Computed values

1. Al4PSbAs2 (Pm): DFT (r2SCAN) maximum zone-centre vibrational frequency of the computational cell 405.0 cm^-1, energy relative to the composition-weighted average of Al4PAs3 and Al4PSb3 in their Pmm2 forms 19.76 meV per atom
2. InAl2N3 (Cmc21), C at the N position (C_N) (3-fold site), x_C = 16.7%: DFT (PBE) a-axis length 9.865 Å, lattice parameter b 5.683 Å, c 5.356 Å, average nearest-neighbor distance at the 3-coordinate dopant site 1.996 Å, relative change in volume per atom 2.875 %
3. PAsO4 (Pnma), Si at the P position (Si_P), 1 in every 8 substituted: PBE+D3(BJ) substitutional energy 0.92 eV
4. CoNiAl2 (P21), (001)-oriented surface, film 13.7 angstroms in thickness: PET-OMat-S (machine-learned potential) surface energy γ 2.45 J/m²
5. w-aluminum nitride, neutral native Al interstitial (Al_i), calculated in a cell of 36 atoms: DFT (LDA) calculated largest gap near E_F 1.914 eV, calculated occupied-unoccupied gap 0.000 eV; vs experimental value: undoped AlN (wurtzite, P63mc): band gap = 6.2 eV (300 K, direct)
6. ordered Sn0.125Si0.875C (Cm), neutral C vacancy (V_C) (site 5 of 8), vs. pure elements, 32 atoms/cell: LAK (remark: doubtful: it includes the strain energy of another functional's geometry) E_f 5.17 eV
7. InAlZnO4 (R3m): DFT (r2SCAN) volume 11.2 Å³/atom
8. Mg4ZnO5 (R-3m): DFT (PBE) a-axis length 3.018 Å, c 36.91 Å, mass per unit volume 4.151 g/cm3, avg. NN distance r_NN 2.126 Å, mean bond length at the Zn site for 6-fold coordination 2.165 Å
9. Si3Ge3N8 (R-3m): PET-OMAD-S (machine-learned potential) enthalpy of formation -0.69 eV per atom
10. Fe2CoAl (P4/mmm), (110)-oriented surface, film 7.7 angstroms in thickness: MACE-MPA-0 (machine-learned potential) surface energy γ 1.97 J/m²
11. PtPdSi2 (Pmc21): r2SCAN+D3(BJ)-ATM mean density of states in a window of roughly ±0.4 eV centred on E_F 0.229 states/eV per atom
12. B4N3P (Cm), (010)-oriented surface, film 4.1 angstroms in thickness: DFT (PBE) surface energy γ 1.42 J/m²
13. WAu7 (Im-3m): DFT (PBE) (remark: doubtful) mean density of states in a window of roughly ±0.4 eV centred on E_F 1.016 states/eV per atom
14. In2AlP2As (Cm), (010) surface, 6.2 Å film: DFT (r2SCAN) electron affinity 4.61 eV
15. trirutile MgBi2O6: DFT (LDA) (remark: doubtful: it includes the strain energy of another functional's geometry) enthalpy of formation -1.61 eV per atom
16. Sc2GeSb2Se7 (P-3m1): rev-vdW-DF2 calculated largest gap near E_F 0.412 eV, calculated occupied-unoccupied gap 0.412 eV